{"formula": "Pm-3m YMg(100) on P21/c Ba2Bi2O5(100)", "xc": "r2SCAN+rVV10 with HSE06 band edges", "remark": "this method failed a lab check: a barrier's change between two metals on one substrate", "electron barrier [eV]": 0.523, "hole barrier [eV]": 2.21}
{"formula": "Os(0001) on LaOCl(001) (matlockite structure)", "xc": "r2SCAN+rVV10 with HSE06 band edges", "electron barrier [eV]": 1.91}
{"formula": "a-Al₀.₅Si₀.₅O₁.₀₇N₀.₄₆ deposited on GaN", "xc": "r2SCAN with hybrid band edges", "remark": "a learned potential made the glass; this method failed a lab check: barrier for electrons", "electron barrier [eV]": 2.84}
{"formula": "a-Ta₂Zr₂O₉ deposited on 4H-SiC", "xc": "r2SCAN with hybrid band edges", "remark": "a learned potential made the glass; this method failed a lab check: barrier for electrons", "electron barrier [eV]": 0.323}
{"formula": "single-layer SnSe in contact with Sb(01-12)", "xc": "r2SCAN+rVV10 with HSE06 band edges", "remark": "this method failed a lab check: a barrier's change between two contacts, against spectra", "electron barrier [eV]": 0.849, "hole barrier [eV]": 0.696}
{"formula": "AlGaAs₂(001) covered by RuO₂", "xc": "r2SCAN with HSE06 band edges", "remark": "this method failed a lab check: a barrier's change between two contacts on one III–V crystal; this method failed a lab check: a barrier's change between two nitrides or other such compounds on Si or Ge", "electron barrier [eV]": 0.995, "hole barrier [eV]": 0.744}
{"formula": "Fd-3m LaNi2(110) on Ia-3 Y2O3(110)", "xc": "r2SCAN+rVV10 with HSE06 band edges", "remark": "this method failed a lab check: a barrier's change between two metals on one substrate", "electron barrier [eV]": 1.36, "hole barrier [eV]": 4.32}
{"formula": "cubic Laves phase YPt₂(100) on top of tetragonal AgIn₅Se₈(001)", "xc": "r2SCAN+rVV10 with HSE06 band edges", "remark": "this method failed a lab check: a barrier's change between two metals on one substrate", "electron barrier [eV]": -0.0726, "hole barrier [eV]": 1.25}
{"formula": "Cu(111)/AlF₃(10−10) (rhombohedral trifluoride structure) interface", "xc": "r2SCAN+rVV10 with HSE06 band edges", "electron barrier [eV]": 2.82}
{"formula": "B2 PrHg(100) on top of tetragonal WO₃(001)", "xc": "r2SCAN+rVV10 with HSE06 band edges", "remark": "this method failed a lab check: a barrier's change between two metals on one substrate; 4f levels left out", "electron barrier [eV]": -0.989, "hole barrier [eV]": 2.65}
{"formula": "V(110)/Sc₂O₃(110) (bixbyite structure) interface", "xc": "r2SCAN+rVV10 with HSE06 band edges", "electron barrier [eV]": 1.40}
{"formula": "C2/m Nb2Se(100) on R-3m RbSmS2(10-14), fit 2", "xc": "r2SCAN+rVV10 with HSE06 band edges", "remark": "this method failed a lab check: a barrier's change between two metals on one substrate; 4f levels left out", "electron barrier [eV]": 0.402, "hole barrier [eV]": 2.69}